Computed values

A film with its surfaces parallel to the (110) planes of Sc₂CoGa intermetallic (thickness ~9 Å, Ru replacing the outermost Ga atoms) was studied in HSE06, where its density of states N(E) averaged over approximately E_F ± 0.2 eV equals 0.504 states/eV per atom and its spin polarisation of the electronic states near the Fermi level equals -20.83 %. The (110) face of Zr₅Ru₄Ni intermetallic (P4/mmm) (t_film = 9.1 Å) was studied in LDA, where its density of states N(E) averaged over approximately E_F ± 0.2 eV equals 0.802 states/eV per atom. The (010) face of Ti₆WIr₅ intermetallic (Cmmm) (t_film = 19.3 Å) was studied in SOGGA, where its density of states N(E) averaged over approximately E_F ± 0.2 eV equals 0.650 states/eV per atom. Within HSE06, the (100) surface of VPd (P4/nmm) (13.8 Å film) (remark: doubtful: a missing or small moment may come from starting with too little spin, or none) is found to have a density of states N(E) averaged over approximately E_F ± 0.2 eV of 0.604 states/eV per atom. Within v2-sregTM, the (11-20) face of barium silver fluoride BaAgF₆ (R-3m) (t_film = 11.3 Å) is found to have a density of states N(E) averaged over approximately E_F ± 0.2 eV of 0.444 states/eV per atom. The (11-20) surface of Co2Ag3Cu (P3m1) (5.4 Å film) was studied in r2SCAN, where its density of states N(E) averaged over approximately E_F ± 0.2 eV equals 0.431 states/eV per atom, its spin polarisation of the electronic states near the Fermi level equals -31.86 % and its maximum site-projected spin moment equals 2.088 Bohr magnetons. Within r2SCAN, the (001) surface of Pd2Ge3 (Pnma) (9.5 Å film) is found to have a density of states N(E) averaged over approximately E_F ± 0.2 eV of 0.303 states/eV per atom. Within LDA (VWN), Co₃Zn intermetallic (P4/mmm) is found to have a density of states N(E) averaged over approximately E_F ± 0.2 eV of 1.220 states/eV per atom, an average Fermi velocity of 2.497 10⁵ m/s, a spin polarisation of the electronic states near the Fermi level of -67.32 % and a maximum site-projected spin moment of 1.639 Bohr magnetons. Within HISS, the (100) face of hafnium zirconium carbide Hf₂Zr₃C₅ (C2/m) (t_film = 14.2 Å) is found to have a density of states N(E) averaged over approximately E_F ± 0.2 eV of 0.279 states/eV per atom. Within HISS, the (100) surface of EuCuGa3 (I4mm) (4.2 Å film) (remark: not the ground state; doubtful) is found to have a density of states N(E) averaged over approximately E_F ± 0.2 eV of 0.513 states/eV per atom. Within PBEsol, the (110) face of Nb₂WMo intermetallic (Fm-3m) (t_film = 9.0 Å) is found to have a density of states N(E) averaged over approximately E_F ± 0.2 eV of 0.900 states/eV per atom. Within vdW-DF2, the (100) face of MgAuZn₂ intermetallic (I4/mmm) (t_film = 10.1 Å) is found to have a density of states N(E) averaged over approximately E_F ± 0.2 eV of 0.360 states/eV per atom. Within PBEsol, Ba4Sr3Ca2 (C2/m) is found to have a density of states N(E) averaged over approximately E_F ± 0.2 eV of 1.373 states/eV per atom. The (111) face of L12 uranium trialuminide (t_film = 4.9 Å) was studied in HSE06 (remark: not the ground state), where its density of states N(E) averaged over approximately E_F ± 0.2 eV equals 0.499 states/eV per atom and its spin polarisation of the electronic states near the Fermi level equals 15.71 %. FePtPdNi intermetallic (I-4m2) was studied in PBEsol, where its density of states N(E) averaged over approximately E_F ± 0.2 eV equals 0.976 states/eV per atom, its average Fermi velocity equals 2.789 10⁵ m/s, its spin polarisation of the electronic states near the Fermi level equals -48.35 %, its Hill shear modulus equals 96.44 GPa, its VRH-averaged elastic modulus E equals 253.0 GPa and its elastic tensor component C11 equals 312.1 GPa. The (10-10) face of palladium(II,IV) fluoride (PdF₃) (P321) (t_film = 10.9 Å) was studied in r2SCAN, where its density of states N(E) averaged over approximately E_F ± 0.2 eV equals 0.547 states/eV per atom. Within HSE06, the (010) face of tantalum molybdenum carbide Ta₂Mo₂C₃ (C2/m) (t_film = 7.7 Å) is found to have a density of states N(E) averaged over approximately E_F ± 0.2 eV of 0.337 states/eV per atom. Within SCAN+rVV10, a (10-10) film of FeB2 (about 10 Å thick, with Mn for the outermost Fe) (remark: doubtful) is found to have a density of states N(E) averaged over approximately E_F ± 0.2 eV of 0.271 states/eV per atom, a spin polarisation of the electronic states near the Fermi level of -20.81 % and a maximum site-projected spin moment of 1.901 Bohr magnetons. Within PBEsol, the (101) face of Nb₄BSi (P4/mcc) (t_film = 3.8 Å) is found to have a density of states N(E) averaged over approximately E_F ± 0.2 eV of 0.784 states/eV per atom. The (110) face of Co₂PtCu₂ intermetallic (Immm) (t_film = 6.3 Å) was studied in PBEsol, where its density of states N(E) averaged over approximately E_F ± 0.2 eV equals 1.017 states/eV per atom, its spin polarisation of the electronic states near the Fermi level equals -62.31 % and its maximum site-projected spin moment equals 1.764 Bohr magnetons. The (11-20) face of AuIn₂SnBi intermetallic (P3m1) (t_film = 4.5 Å) was studied in r²SCAN+SOC (remark: doubtful), where its density of states N(E) averaged over approximately E_F ± 0.2 eV equals 0.463 states/eV per atom. The (11-20) face of BaRhCu₂ intermetallic (R-3m) (t_film = 6.4 Å) was studied in rev-vdW-DF2, where its density of states N(E) averaged over approximately E_F ± 0.2 eV equals 0.683 states/eV per atom. The (100) surface of MgHf2Ni2 (P4/mbm) (3.6 Å film) was studied in HSE06, where its density of states N(E) averaged over approximately E_F ± 0.2 eV equals 0.664 states/eV per atom. CaGa4 (C2/m) was studied in SCAN+rVV10, where its density of states N(E) averaged over approximately E_F ± 0.2 eV equals 0.172 states/eV per atom. The (0001) face of Pd₈AuSn₆ intermetallic (R-3) (t_film = 10.9 Å) was studied in PBEsol (remark: doubtful), where its density of states N(E) averaged over approximately E_F ± 0.2 eV equals 0.413 states/eV per atom. ZrInSeS (R3m) was studied in r2SCAN, where its density of states N(E) averaged over approximately E_F ± 0.2 eV equals 0.474 states/eV per atom and its average Fermi velocity equals 4.599 10⁵ m/s. The (110) face of ErAu₂In intermetallic (Fm-3m) (t_film = 4.9 Å) was studied in PBEsol, where its density of states N(E) averaged over approximately E_F ± 0.2 eV equals 2.088 states/eV per atom, its spin polarisation of the electronic states near the Fermi level equals -82.26 % and its maximum site-projected spin moment equals 2.400 Bohr magnetons. The (010) face of Sc₂ZrCoCu₂Al₃ (Amm2) (t_film = 22.6 Å) was studied in LDA, where its density of states N(E) averaged over approximately E_F ± 0.2 eV equals 0.952 states/eV per atom. Au3Cu (I4/mmm) was studied in r²SCAN+SOC (remark: doubtful), where its density of states N(E) averaged over approximately E_F ± 0.2 eV equals 0.252 states/eV per atom. Within HSE06, the (10-10) surface of Ni2AuCuSn4 (P-3m1) (3.5 Å film) is found to have a density of states N(E) averaged over approximately E_F ± 0.2 eV of 0.458 states/eV per atom. The (010) face of Ir₅RhAl₆ intermetallic (Cmmm) (t_film = 12.7 Å) was studied in BLYP, where its density of states N(E) averaged over approximately E_F ± 0.2 eV equals 0.322 states/eV per atom. A film with its surfaces parallel to the (100) planes of VRh₈ intermetallic (t_film ≈ 8 Å, surface ∥ parent {110}_cubic, outermost Rh → Ir) was studied in LDA, where its density of states N(E) averaged over approximately E_F ± 0.2 eV equals 1.220 states/eV per atom.